formula; symmetry; case; theory; remark; result
the gas-phase dissociative electron attachment e⁻ + ZrCl2(NH2)2 → ZrCl(NH2)2⁻ + Cl; -; -; CCSD(T)//ωB97X-D3(BJ); not checked against measurements; thermochemical onset at 0 K 4.44 eV
monoclinic P21/c HfO2 with 12.5% cation-site B doping and 3.12% of O sites vacant for charge compensation; -; zero pressure, one Hf28B4O62 SQS; r2SCAN+rVV10; not checked against measurements; "shortest edge length of the pseudo-cubic unit cell 5.105 Å; intermediate pseudo-cubic cell parameter 5.130 Å; max(apc, bpc, cpc) 5.262 Å"
amorphous In-Ga-Zn-O (In:Ga:Zn = 1:3:2); -; "In atom (neighbours O at 2.08, 2.12, 2.13, 2.16 and 2.28 Å; nearest metal Ga at 3.09 Å; 2.58 Å from the defect) at interstitial H (charge +1; as a hydroxyl; nearest metals Ga at 2.4 Å, Zn at 2.6 Å, In at 2.6 Å, Ga at 2.7 Å and Zn at 2.9 Å)"; r²SCAN; "not checked against measurements; a learned potential made the glass; without the cell's charged background, about 0.2 eV higher per unit of positive charge; with the core hole its sign may differ"; "ΔEB(In 1s, initial state) with respect to the pristine-film In average 0.50 eV; In 1s binding energy shift without final-state effects, relative to the same atom in the absence of the defect 0.35 eV"
polar orthorhombic (Pca21) Hf0.5Zr0.5O2 with La on 18.8% of the cation sites and compensating vacancies on 4.69% of the O sites; -; stress-free, one quasi-random Hf13Zr13La6O61 cell; r2SCAN+rVV10; the polar phase is strongly distorted; "mean strain-clamped static permittivity, electronic plus ionic 25.7; static dielectric constant along the long a axis at fixed strain 25.4; static dielectric constant along b at fixed strain 24.9; clamped static relative permittivity along the polar axis c 26.8"
monoclinic As2Te3; -; Si atom occupying an As lattice site, Wyckoff letter i, multiplicity 4, first shell of 6 Te, mean neighbour distance 2.87 Å, atoms exchanged with the pure elements; rev-vdW-DF2 with HSE06 band edges; not checked against measurements; "formation energy with the Fermi level at midgap 0.38 eV; stable charge state q at midgap EF 1 e"
the reaction Ta(CH3)* → Ta* + CH3* on Al-terminated Al3Ta(110); -; -; r2SCAN+rVV10//rev-vdW-DF2; this method puts whole depositions too far uphill; reaction energy with each species adsorbed separately 0.66 eV
the reaction RuCl2(CO)3* + AlH2* → RuCl(CO)3* + AlH2Cl* on Ru(0001); -; -; RPBE//rev-vdW-DF2; the barrier may be too low, as DFT didn't follow the whole path; activation energy Ea (reference: reactants adsorbed separately) 0.21 eV
decomposition of adsorbed cyclo[CH2CH2CH2CHCH] into the adsorbates cyclo[CH2CH2CHCHCH] and H on ScSi(010) terminated by Sc and Si (unit cell with c < a < b); -; -; optB88-vdW//rev-vdW-DF2; "not checked against measurements; the program warned about an electronic state"; reaction energy with each species adsorbed separately -0.28 eV
gas-phase reaction HfCpCl3 + C6H5OH → Hf(OC6H5)Cl3 + CpH; -; "second reactant: a molecular model of a phenolic hydroxyl; surface modeled: an oxidised carbon mask, or a resist"; transition-state theory with Eckart tunneling on ωB97M-V//ωB97X-D3(BJ); not checked against measurements; "log10 of the high-pressure-limit rate constant (cm³ molecule⁻¹ s⁻¹) at 100 °C -26.7; log10 of the high-pressure-limit rate constant (cm³ molecule⁻¹ s⁻¹) at 200 °C -24.5; log10 of the high-pressure-limit rate constant (cm³ molecule⁻¹ s⁻¹) at 300 °C -23.1; log10 of the high-pressure-limit rate constant (cm³ molecule⁻¹ s⁻¹) at 400 °C -22.0"
gas-phase dissociation GeH2(NCMe)⁺ → GeH(NCMe) + H⁺; -; NCMe: acetonitrile; ωB97M-V//ωB97X-D3(BJ); not checked against measurements; dissociation energy at 0 K 9.28 eV
gaseous Hf(NMe2)3(OiPr)⁺; -; doublet, cation of: tris(dimethylamido)(isopropoxo)hafnium; ωB97X-D3(BJ); -; "highest Hirshfeld spin population of any NMe2 group 0.92; Hirshfeld spin population on the isopropoxide ligand 0.00"
chlorine substituting for oxygen in amorphous InGaZnO4 with a low density of 5.53 g/cm³; -; relative to half a molecule each of Cl2 and O2, electron chemical potential at the CBM, O site with original nearest neighbours Ga at 1.81, 1.90 Å and In at 2.14 Å; DD-PBE0; "a learned potential made the glass; not checked against measurements; one site in one model"; charged-state formation energy (q = +1) 2.05 eV
the reaction SiHI3* → SiI3* + H* on Ru/Si-terminated CsCl-type RuSi(110); -; -; RPBE//rev-vdW-DF2; not checked against measurements; reaction energy with each species adsorbed separately -1.39 eV
Si-terminated Mo5Si3(110) with an adlayer of NH; -; 1.01 nm² surface supercell; r2SCAN+rVV10//rev-vdW-DF2; not checked against measurements; "ΔEf per adsorbate at 1.0 nm^-2 vs. NH3(g) and H2(g), mean -0.91 eV; ΔEf per adsorbate at 4.0 nm^-2 vs. NH3(g) and H2(g), mean -0.75 eV; ΔEf per adsorbate at 6.0 nm^-2 vs. NH3(g) and H2(g), mean -0.67 eV; ΔEf per adsorbate at 8.0 nm^-2 vs. NH3(g) and H2(g), mean -0.66 eV; ΔEf per adsorbate at 9.9 nm^-2 vs. NH3(g) and H2(g), mean -0.56 eV"
N replacing one Rh atom at a depth of 0.8 Å in Si-terminated RhSi(011) (MnP structure); -; indexed with b < a < c, N off-site after relaxation; BEEF-vdW on rescaled rev-vdW-DF2 geometries; the same calculation in rev-vdW-DF2 missed its lab check on pure metals; "formation energy of substitutional N at the Rh site relative to NH3(g) − 3/2 H2(g) and Rh(s) 3.15 eV; energy change on moving the impurity to this site from an equivalent site 3.3 Å below the surface -0.37 eV"
interstitial H in amorphous In-Ga-Zn-O with an In:Ga:Zn atomic ratio of 2:2:1; -; total charge -1, r(Ga–H) = 1.58 Å, r(H···O) = 2.57 Å to the nearest O; r²SCAN; "a learned potential made the glass; this method's wavenumbers just missed their lab check"; "maximum harmonic vibrational wavenumber of H 1763 cm-1; QB(H) -0.42 e"
the reaction CH2CC* → CHCC* + H* on Al-terminated RuAl(100); -; -; optB88-vdW//rev-vdW-DF2; not checked against measurements; reaction energy with each species adsorbed separately 0.26 eV
In-doped Σ3 (112)[1-10] symmetric tilt grain boundary of fcc Cu; -; 1 solute atom per 0.63 nm²; RPBE; the same calculation in r2SCAN missed its lab check; E_seg,min (from a bulk Cu substitutional site, negative if bound) -0.32 eV
amorphous Al2O3 with a surface OH density of 7.2 nm⁻²; -; Hf atom (bonded to 4 Cl, and to 3 O of the surface) of intact adsorbed HfCl4, coverage 0.90 × 10¹⁴ cm⁻²; r2SCAN ΔSCF on r2SCAN+rVV10 geometries; "its lab check passed, but had no case like this; one small patch, and a learned potential made the glass; the surface is metastable, as it has a lower form; its calibration, in a metal, may not carry over; a bond of the surface opens; less sure for a transition metal in a compound"; Hf 4f7/2 core-electron binding energy (CEBE) from the adsorbate-free substrate's vacuum level on a scale anchored to one measured line 22.39 eV
single Cs atom on a freestanding h-BN sheet, one layer thick, with a divacancy; -; at the saddle point for penetration through the sheet; r2SCAN+rVV10; -; E_def(sheet) 3.57 eV
ZrCu2P2; No. 164; geometry optimized at the r²SCAN level; r²SCAN; -; "Sharvin conductance per unit area through the (0001) plane 0.214 ×10¹⁵ S/m²; Sharvin conductance per unit area through the (10-10) plane 0.158 ×10¹⁵ S/m²; Sharvin conductance per unit area through the (11-20) plane 0.155 ×10¹⁵ S/m²; Sharvin conductance per unit area through the (10-11) plane 0.170 ×10¹⁵ S/m²"
gas-phase electron-impact dissociative ionization MoO2S + e⁻ → S⁺ + MoO2 + 2e⁻; -; -; ωB97M-V//ωB97X-D3(BJ); not checked against measurements; thermochemical onset at 0 K 14.39 eV
elementary step CH2CHCH* → CHCHCH* + H* at the Hf/N-terminated (100) surface of HfN; -; -; harmonic transition-state theory on rev-vdW-DF2; "this method missed its lab check on barriers; the program warned about an electronic state"; "200 °C forward rate constant, log10(k/s⁻¹) 3.6; 300 °C forward rate constant, log10(k/s⁻¹) 5.2; 400 °C forward rate constant, log10(k/s⁻¹) 6.3; log10 of the reverse reaction rate per site in s⁻¹ at unit coverages and 300 °C 6.4"
polar o-phase (Pca21) ZrO2 (011) film with 12 layers of metal ions and vacuum on both sides; -; polarization along c, 1 OH⁻ adsorbed on the positive surface and 1 H⁺ on the negative surface per 38 Å² cell; r2SCAN+rVV10; not checked against measurements; "interlayer relaxation between cation layers 1 and 2 relative to the bulk (numbered from the positive polar surface) -22.5 %; interlayer relaxation between cation layers 2 and 3 relative to the bulk (numbered from the positive polar surface) 10.9 %; interlayer relaxation between cation layers 3 and 4 relative to the bulk (numbered from the positive polar surface) -3.0 %; interlayer relaxation between cation layers 4 and 5 relative to the bulk (numbered from the positive polar surface) 1.8 %; interlayer relaxation between cation layers 5 and 6 relative to the bulk (numbered from the positive polar surface) -0.9 %; interlayer relaxation between cation layers 6 and 7 relative to the bulk (numbered from the positive polar surface) 0.4 %"